First-principles data

## ZrSSe (Se-Zr-S from the bottom) on GaSe bilayer in AbbA CaB stacking, bottom-up stacking notation, uppercase anions, strained into a commensurate 1×1 cell
optB86b-vdW results
remark: not checked against measurements; sensitive to the choice of valence shells
stacking energy ΔE referenced to AbbA BcA: 13.63 meV per unit cell
interlayer spacing d (between the facing atomic planes): 3.182 Å